According to HSE06, LuBi2O4Cl (P4/mmm) has a theoretical band gap of 2.5 eV. According to r2SCAN+U+rVV10, VBrCl (P3m1) has a theoretical band gap of 3.1 eV. At the HSE06 level, KUSe2Cl (P21/m) shows a theoretical band gap of 2.2 eV. According to HSE06, HfZr3Si4 (Pm) has a theoretical band gap of 0.0 eV. At the HSE06 level, Rb3BiSb2O6 (P-3m1) shows a theoretical band gap of 2.4 eV. At the r2SCAN level, SrPdUO6 (P-31c) shows a theoretical band gap of 1.7 eV. At the HSE06 level, Hf3Te4 (C2/m) shows a theoretical band gap of 0.0 eV. At the HSE06 level, ZnC4N2S4O8F12 (P2_1/c) shows a theoretical band gap of 7.6 eV. According to HSE06, AgCuCl4 (C2/c) has a theoretical band gap of 1.5 eV. According to HSE06, Fr2YbInI6 (Fm-3m) has a theoretical band gap of 0.0 eV. At the HSE06 level, ordered In0.5Ga0.5O (R-3m) shows a theoretical band gap of 0.0 eV. At the GW (G0W0@r2SCAN) level, ZnTe (F-43m) shows a theoretical band gap of 2.6 eV. In experiments on ZnTe (F-43m), the band gap is 2.3 eV (bulk). According to r2SCAN, CrRu3Ir12 (P4/mmm) has a theoretical band gap of 0.0 eV. According to HSE06, LuBi2O4Br (P4/mmm) has a theoretical band gap of 2.4 eV. At the HSE06 level, Rb3Cr2NpSe6 (C2/m) shows a theoretical band gap of 1.3 eV. According to HSE06, TiWN2 (P4/mmm) has a theoretical band gap of 0.0 eV.